Task: estimate the DFT (PBEsol) result for Cd₃Ni₃Se₄ in Pm, No. 6.
Answer: d_avg (Se site to first-shell neighbours) 2.620 Å

Task: estimate the DFT-LDA result for Cu₃YSe₃ in R3̄, No. 148 (remark: doubtful: it includes the strain energy of another functional's geometry).
Answer: formation energy -0.76 eV/atom

Task: estimate the DFT (PBEsol) result for a two-dimensional (2D) nanosheet of TaS₂ (+1.5% biaxial strain in its plane).
Answer: wavenumber of the lowest-lying optical phonon at the Brillouin zone centre (negative if imaginary) 215.7 1/cm

Task: estimate the DFT (PBEsol) result for AgLi₃ in P6₃/mmc, No. 194.
Answer: bulk elastic modulus 27 GPa

Q: What does PBE+U give for MnLi₈O₆ in R3̄, No. 148?
A: The theoretical gap between occupied and unoccupied bands at the sampled k-points (may overestimate the band gap, reported as 0 below 0.1 eV) is 1.97 eV.

Q: What does DFT (r2SCAN) give for ordered NiPtGe₀.₅Si₁.₅ in Pm, No. 6 (-0.8% uniaxial strain along [010]) (remark: doubtful: the k-mesh, or the interpolation on it, may be too coarse)?
A: The DOS within ~0.2 eV of E_F is 0.274 states/eV per atom.

Task: estimate the GFN1-xTB (tight binding) result for In4PAs3 in Cmmm (remark: without LO-TO splitting).
Answer: highest phonon wavenumber at q = 0 (without LO–TO splitting) 292 1/cm

Q: What does PBE+D3(BJ) give for PtVS₄ in C2/m, No. 12?
A: The theoretical density is 5.982 g/cm³, the average distance from each atom to its closest neighbor is 2.380 Å, the lattice constant a is 11.82 Å, the b is 3.402 Å, the unit-cell edge length c is 5.991 Å and the conventional unit cell angle β is 120.4 °.